CuAl₂ in C2/m was studied in r²SCAN, where its density of states within about 0.2 eV of the Fermi energy equals 0.282 states/eV per atom. delta′-LiAl3 in Pm-3m was studied in GGA-PBE, where its density of states within about 0.2 eV of the Fermi energy equals 0.306 states/eV per atom and its average band velocity magnitude at EF equals 12.15 10⁵ m/s.